First-principles data

Formula; Symmetry; Case; Theory; Remark; Result
wurtzite-structure GaN containing 4.17 at.% zinc and 2.08 at.% tantalum relative to total cations; -; σ = 0, Ga45Zn2TaN48 SQS (one configuration), lowest path found for P reversal of 48 f.u., no constraint on the path; DFT-LDA; not checked against measurements; switching barrier 117.0 meV per formula unit
bulk LaCl3; P63/m; etch reaction LaCl3(s) + 3 H2(g) → LaH3(g) + 3 HCl(g); r2SCAN+rVV10; -; overall reaction energy per atom removed 11.02 eV
gas-phase dissociation MoO2Cl(NMe2)⁺ → MoO2Cl + NMe2⁺; -; -; ωB97M-V//ωB97X-D3(BJ); "not checked against measurements; a ground state's spin is unsure; the ion is taken intact, though it has a lower isomer"; dissociation energy at 0 K 3.29 eV
the gas-phase ligand exchange IrF6 + Zn(C2H5)2 → Ir(C2H5)F5 + Zn(C2H5)F; -; -; PW6B95-D3(BJ)//ωB97X-D3(BJ); "not checked against measurements; one step's saddle wasn't found in DFT; strong spin-orbit coupling is left out"; transition-state enthalpy at 298 K (relative to the separated reactants, quartet path, step 2 of 2) -131.1 kJ/mol
β-ZrSi; -; -; RPBE + Boltzmann transport; the same calculation in r2SCAN missed its lab check; "phonon-limited resistivity at 373 K (along a) 20.1 μΩ cm; phonon-limited resistivity at 373 K (along b) 19.4 μΩ cm; phonon-limited resistivity at 373 K (along c) 15.2 μΩ cm; phonon-limited resistivity at 373 K (averaged over directions) 18.0 μΩ cm"
Chevrel-phase LaMo6S8; -; DFT-r2SCAN optimised crystal structure; LAK + Boltzmann transport with a constant mean free path; not checked against measurements; "transverse orbital magnetoresistance Δρ/ρ (averaged over three axes, with field times mean free path at 100 T nm) 1.3 %; transverse orbital magnetoresistance Δρ/ρ (averaged over three axes, with field times mean free path at 1000 T nm) 34 %; longitudinal orbital magnetoresistance Δρ/ρ (averaged over three axes, with field times mean free path at 100 T nm) 0.55 %; longitudinal orbital magnetoresistance Δρ/ρ (averaged over three axes, with field times mean free path at 1000 T nm) 18 %"
amorphous In-Ga-Zn oxide (In:Ga:Zn = 2:1:2); -; "O atom (bonded to 1 In, 1 Ga and 1 Zn; 1.82 Å from the defect) at interstitial H (charge +1; as a hydroxyl; nearest metals In at 2.5 Å, Zn at 2.7 Å, In at 2.8 Å, Ga at 2.9 Å and In at 3.1 Å)"; LAK on r2SCAN geometries; "such values missed their lab check; a learned potential made the glass"; quadrupole coupling C_Q of ¹⁷O 3.44 MHz
Ta; Im-3m; free-standing 1.87 nm thick (110) film, 8 atomic layers, 300 K, current along [1-1-1]; PBEsol on rescaled r2SCAN geometries; not checked against measurements; "ballistic conductance per width (Fermi level shifted by -0.2 eV) 36.0 G₀/nm; ballistic conductance per width (Fermi level shifted by -0.1 eV) 34.7 G₀/nm; ballistic conductance per width (Fermi level shifted by +0.1 eV) 32.4 G₀/nm; ballistic conductance per width (Fermi level shifted by +0.2 eV) 30.8 G₀/nm"
clean anatase TiO2(101) surface; -; ordered monolayer of the phosphonic acid C18H39O3P (R-PO(OH)2 → RPO3H* + H*, R = octadecyl, H* on a surface anion), packing density 5.17 molecules/nm², 2 per supercell; BEEF-vdW on rev-vdW-DF2 geometries; "this kind of calculation missed its lab check; such changes were mostly too negative; protons moved, so the layer isn't quite the equation's product"; change in work function on coating (the step in the vacuum level, with no band bending) -1.40 eV
the gas-phase dissociation GeMe2(tBu) → GeMe(tBu) + CH3; -; -; PBE0-D3(BJ)//ωB97X-D3(BJ); not checked against measurements; bond dissociation energy at 0 K 2.19 eV
a Ga dangling bond (backed by three N) near the interface of SiO2 on the polar faces of Al0.25Ga0.75N; -; 0.6 Å into the Al0.25Ga0.75N from interface 1, the metal face, (0001), of Al0.25Ga0.75N against SiO2, total charge 0, reaction: Ga• + H2 → Ga-H + H; r2SCAN + transition-state theory with a kT/h prefactor; "one path at one site in one model; the H2 is bound to the site; the released atom ends up bonded, not free; not checked against measurements"; "log10 of the zero-point-corrected forward rate per second (at 125 °C) 2.4; log10 of the zero-point-corrected forward rate per second (at 400 °C) 6.9; log10 of the zero-point-corrected reverse rate per second (at 125 °C) 5.4; log10 of the zero-point-corrected reverse rate per second (at 400 °C) 8.7"
bixbyite In2O3; Ia-3; B on In's site, C2-symmetric In site, neutral, B relaxed off the site, like an interstitial beside a vacancy, 1e20 defects/cm³; r2SCAN + T-matrix and Boltzmann transport; this method missed its lab check; "lattice thermal conductivity at 300 K (free paths limited by boundaries to 20 nm) 3.03 W/(m K); lattice thermal conductivity at 300 K (free paths limited by boundaries to 100 nm) 4.47 W/(m K); lattice thermal conductivity at 300 K (free paths limited by boundaries to 1000 nm) 7.07 W/(m K)"